First-principles data

## orthorhombic WUB4 (Cmmm, orthorhombic)
r²SCAN results
remark: doubtful
cell volume per atom: 11 Å³/atom

## triclinic Sn2Zn2AsP2Sb (P1, triclinic)
r²SCAN results
cell volume per atom: 25 Å³/atom